Calculated properties

| crystal | space group | system | method | remark | log10 of the solubility in Cl atoms per host atom (100 °C) | log10 of the solubility in Cl atoms per host atom (400 °C) | log10 of the solubility in Cl atoms per host atom (800 °C) |
|---|---|---|---|---|---|---|---|
| hexagonal Ti | P6_3/mmc | Cl(i) center, 1 bar Cl2 atmosphere, in the absence of compound formation | r2SCAN+rVV10 on rescaled r2SCAN geometries | not checked against measurements; beyond the dilute limit, so only a formal value | 5.9 | 1.1 | -1.1 |
| trigonal Ni2Al3 | P-3m1 | Cl(i) center, 1 bar Cl2 atmosphere, in the absence of compound formation | r2SCAN+rVV10 on rescaled r2SCAN geometries | not checked against measurements; the lowest interstitial has a host atom off its site, which may take a high barrier to reach; in the undisturbed crystal it would dissolve less, bind to vacancies much more strongly and perhaps move faster | -28.7 | -17.6 | -12.4 |